Simulation summary

BiAu2Ag2In2Sb (Amm2) / HSE06 / density of states N(E) averaged over approximately EF ± 0.4 eV: 0.336 states/eV per atom
Ta3B4 (Immm), Sn dopant on a Ta site (SnTa) (7-fold site), 1 out of 15 / HSE06 / density of states N(E) averaged over approximately EF ± 0.4 eV: 0.226 states/eV per atom
Nb3Ta5C8 (R-3m), N dopant on a C site (NC) (site 1 of 4), 4.17% N doping / rMS-RPBEl / density of states N(E) averaged over approximately EF ± 0.4 eV: 0.326 states/eV per atom
CaBaN4 (C2), neutral Ca vacancy defect (VCa), calculated in a cell of 24 atoms / r2SCAN / density of states N(E) averaged over approximately EF ± 0.4 eV: 0.460 states/eV per atom
Co5Ir3 (I4/mmm), Cu dopant on a Co site (CuCo) (next to 8 Co and 4 Ir), 1 out of 20 / PBEsol / density of states N(E) averaged over approximately EF ± 0.4 eV: 1.359 states/eV per atom / spin polarization around the Fermi energy: -12.36 % / largest local spin magnetic moment μ_spin: 1.715 Bohr magnetons
Ag3AuSc2 (P4mm) / r2SCAN+SOC / density of states N(E) averaged over approximately EF ± 0.4 eV: 0.372 states/eV per atom
LaSrO (P-1), neutral La vacancy defect (VLa) (site 1 of 2), calculated in a cell of 36 atoms / HSE06 / density of states N(E) averaged over approximately EF ± 0.4 eV: 0.649 states/eV per atom
Bi2Te3-type In2Te3 (R-3m), Ta substituting for In, 12.5% Ta / rVV10 / density of states N(E) averaged over approximately EF ± 0.4 eV: 0.395 states/eV per atom
Sn2Sc3Zr3 (Fmmm) / HSE12 / density of states N(E) averaged over approximately EF ± 0.4 eV: 0.823 states/eV per atom
GaY8Ge3Te4 (R-3m) / LDA / density of states N(E) averaged over approximately EF ± 0.4 eV: 0.453 states/eV per atom
AlCo6Si (P4/mmm), neutral Si vacancy defect (VSi), calculated in a cell of 32 atoms / PBEsol / density of states N(E) averaged over approximately EF ± 0.4 eV: 1.247 states/eV per atom / spin polarization around the Fermi energy: -56.24 % / M_tot per cell: 28.47 Bohr magnetons / largest local spin magnetic moment μ_spin: 1.684 Bohr magnetons
Ni2As (Fm-3m) / PBEsol / density of states N(E) averaged over approximately EF ± 0.4 eV: 0.804 states/eV per atom